Calculated properties

We ran HSEsol on the (101) surface of VMo4GeSi2 in I4/mcm (10.8 Å film) and found that its density of states within about 0.2 eV of the Fermi level is 0.556 states/eV per atom.